With DFT-r2SCAN, we obtain for Tm2YSiO5N [Cmc21, orthorhombic] a density of 7.24 g/cm³ and an energy above competing phases of 30 meV/atom.